ScRu2NbTe2 (space group P-4m2)
functional: DFT-r2SCAN
electronic permittivity: 16.79
lowest optical vibration: 111 cm⁻¹
highest vibration at Γ, with the longitudinal shift: 287 cm⁻¹
largest principal refractive index: 4.14
mean Born charge of Ru: -6.16 e

GeHoNaO4 (space group Pnma, orthorhombic)
functional: DFT-r2SCAN
lattice thermal conductivity in its best direction at 300 K by the Boltzmann equation in r2SCAN: 5.83 W/(m K)
free path beyond which half of the heat is carried at 300 K by the Boltzmann equation in r2SCAN: 34.8 nm
mean lattice thermal conductivity with one isotope of each element at 300 K by the Boltzmann equation in r2SCAN: 4.64 W/(m K)
share of the heat-carrying phonons' scattering that is by four-phonon collisions at 300 K by the Boltzmann equation in r2SCAN: 5 %

GeLi2N2 (space group P-3m1, trigonal)
functional: DFT-r2SCAN
energy of formation: -0.3 eV/atom

Ag2BaMgO8V2 (space group P-3, trigonal)
functional: DFT-r2SCAN
holes' distance to the next band at their edge: 0.05 eV
electrons' least distance to the next band, among the states near their edge: 0.00 eV
holes' least distance to the next band, among the states near their edge: 0.00 eV

Na2Ti5O11 (space group C2/m)
functional: DFT-r2SCAN
electronic permittivity: 4.86
lowest optical vibration: 50 cm⁻¹
highest vibration at Γ, with the longitudinal shift: 977 cm⁻¹
frequency of Na in step with its own copies: 135 cm⁻¹

AlCaHSi (space group P3m1, trigonal)
functional: r²SCAN+rVV10
volume: 17 Å³/atom

Br3NbO (space group Imm2, orthorhombic)
functional: r²SCAN+D4
density: 4.13 g/cm³
energy above competing phases: 9 meV/atom

BaPdSn (space group P213, cubic)
functional: DFT-PBE
net moment: 0.0 μB/atom

Cu6P2S (space group I4/mmm, tetragonal)
functional: DFT-r2SCAN
density: 6.38 g/cm³
energy above competing phases: 27 meV/atom
cohesive energy: 3.81 eV/atom
states at Fermi level: 0.35 per eV per atom

Cs3Rh6Bi2As4 (space group I4/mmm)
functional: DFT-r2SCAN
energy of formation: -0.6 eV/atom

Ir2LiZn2 (space group R-3m, rhombohedral)
functional: r²SCAN+rVV10
net moment: 0.0 μB/atom

B2CrSiW4 (space group I4/mcm, tetragonal)
functional: DFT-r2SCAN
net moment: 0.0 μB/atom

Ca2P3Pd4 (space group I-4m2, tetragonal)
functional: DFT-r2SCAN
energy of formation: -1.0 eV/atom

Cs2Re2S5 (space group R-3c, rhombohedral)
functional: r²SCAN+rVV10
energy of formation: -0.9 eV/atom

NaP2Re (space group P63/mmc, hexagonal)
functional: r²SCAN+rVV10
energy of formation: -0.5 eV/atom

InMg2Ni2 (space group P4/mbm, tetragonal)
functional: DFT-r2SCAN
net moment: 0.0 μB/atom

LuMgPd2 (space group Fm-3m), wavelength: 633, thickness: 10
functional: PBEsol, for the best-conducting or the mean polarisation
energy of the lowest plasmon for the best-conducting or the mean polarisation: 11.43 eV

Br2HgO2Pb2 (space group C2/m, monoclinic)
functional: DFT-r2SCAN
electronic permittivity by r2SCAN: 5.46

NbSbTc2 (space group Fm-3m, cubic)
functional: DFT-r2SCAN
density: 10.52 g/cm³
energy above competing phases: -23 meV/atom
cohesive energy: 5.63 eV/atom
states at Fermi level: 0.12 per eV per atom

BaI6Tl4 (space group P4/mmm, tetragonal)
functional: r²SCAN+rVV10
density: 6.55 g/cm³
energy above competing phases: 33 meV/atom
cohesive energy: 2.92 eV/atom

2H-TaTe2 (space group P63/mmc, hexagonal)
functional: DFT-r2SCAN
energy of formation: -0.4 eV/atom

Nd2MgPtO6 (space group P21/c)
functional: r²SCAN, quasi-harmonic to first order
mean linear thermal expansion at 300 K by r2SCAN: 7.1 10⁻⁶/K
mean linear thermal expansion from 300 to 1000 K by r2SCAN: 8.5 10⁻⁶/K
mean Grüneisen parameter at 300 K by r2SCAN: 1.31
thermal pressure coefficient at 300 K by r2SCAN: 3.48 MPa/K

K3S4V (space group Pnma, orthorhombic)
functional: r²SCAN+rVV10
density: 2.29 g/cm³
energy above competing phases: -75 meV/atom
cohesive energy: 3.89 eV/atom

FO2PbSc (space group P4mm, tetragonal)
functional: DFT-r2SCAN
volume: 15 Å³/atom

SmCoGe2 (space group Cmcm), element: Co
functional: r²SCAN, with a core hole
mean Co 2p3/2 binding energy with a core hole: 777.80 eV
range of the Co 2p3/2 binding energies over the sites: 0.00 eV

BrCa2F2 (space group P4/nmm, tetragonal)
functional: optB86b-vdW
density: 3.22 g/cm³
energy above competing phases: 23 meV/atom
states at Fermi level: 0.12 per eV per atom

AsRbSr (space group Pnma, orthorhombic)
functional: DFT-HSE06
calculated least direct gap: 1.89 eV

KNbTe2 (space group P63/mmc)
functional: DFT-r2SCAN
net moment: 0.0 μB/atom

LiMoN2 (space group P63/mmc, hexagonal)
functional: DFT-r2SCAN
density: 5.73 g/cm³
states at Fermi level: 0.62 per eV per atom

Ag2P2Si (space group I-42d, tetragonal)
functional: DD-RSH-CAM with spin-orbit coupling
calculated band gap: 0.6 eV

CsI3Sc (space group P63/mmc, hexagonal)
functional: r²SCAN+rVV10
spin polarisation of the current, negative for the minority spin: 0.0 %
root-mean-square Fermi velocity: 3.42 10⁵ m/s
lowest plasma frequency of any direction: 0.82 eV
resistivity times mean free path: 67.6 10⁻¹⁶ Ω m²
resistivity times mean free path, along the best axis: 32.8 10⁻¹⁶ Ω m²
resistivity times mean free path, along the worst axis: 143.7 10⁻¹⁶ Ω m²

PaTc2Si2 (space group I4/mmm)
functional: DFT-r2SCAN
remark: the magnetic order is undecided
largest atomic moment: 0.25 μB
magnetisation: 0.06 T
size of the spin polarisation at Fermi level: 12 %
lead of parallel spins over the best other order: 1 meV per magnetic atom